Computed values

## hexagonal ordered Ge₁.₅Si₁.₅N₄ [P6̄], Ga-on-Ge substitution, site fraction 1/6
PBEsol results
lattice constant a: 7.879 Å
lattice constant c: 2.995 Å
mean distance from the doped site to its 4 nearest neighbours: 1.882 Å
change in volume per atom: 0.887 %

## rhombohedral Al₂InScO₆ [R3]
PBEsol results
lattice constant a: 5.127 Å
lattice constant c: 13.58 Å

## rhombohedral Zr₅C₂N₃ [R3̄m], Hf-on-Zr substitution (next to 6 N), x_Hf = 6.67%
PBEsol results
lattice constant a: 3.257 Å
lattice constant c: 39.76 Å
mean distance from the doped site to its 6 nearest neighbours: 2.245 Å
change in volume per atom: -0.272 %

## AlGaP2 [P-4m2]
PBE results
lattice constant a: 3.896 Å
lattice constant c: 5.504 Å